Computed values

When the etch step (*Si)3SiF + F(g) → (*Si)2SiF2 + *Si• (F• breaking the Si-Si back bond) on Si(111), with one H on each top Si atom (1.15 nm² cell) is calculated with r2SCAN+rVV10 (remark: this method missed its lab check on barriers; a barrierless path may exist; its electronic state is in doubt; semilocal DFT tends to lower or remove radicals' barriers; the etchant has already bound at the start; the saddle may be that of another motion), the activation barrier (from the start of the path) is 0.52 eV and the transition-state energy (relative to the separated reactants) is -2.70 eV.

When the etch step (*O)2SiF(OH) + HF(g) + NH3(g) → (*O)2SiF2 + H2O(g) + NH3(g) (HF replacing OH, with NH3 as the proton's relay) on α-quartz SiO2(0001) surface with 9.7 geminal OH groups per nm² (1.44 nm² cell) is calculated with HSE06-D3(BJ)//r2SCAN+rVV10 (remark: r2SCAN+rVV10 missed its lab check on barriers; a higher saddle may lie on the way; a lower adsorbed state, with the proton already passed, may exist; a proton is already shared or passed in the adsorbed state; the saddle covers only a later part of the step; the saddle may be that of another motion), the activation barrier (from the adsorbed state) is 0.65 eV and the overall barrier (largest rise from any state to a later one, desorption included) is 1.34 eV.